Calculated properties

Crystal & Case & Theory & Total magnetic moment per atom [μ_B/atom] \\
\hline
CuCl2 & sheet, -1.2% uniaxial strain in its plane, at right angles to a shortest lattice vector & HSE03 & 0.3 \\